Crystal  Space group  Case  Functional  Maximum minus minimum axial CTE (300–800 K, MD with a DFT-corrected MLIP) [10⁻⁶/K]
aluminium orthovanadate  No. 2  temperature: 800  PET-MAD corrected by r²SCAN  3.3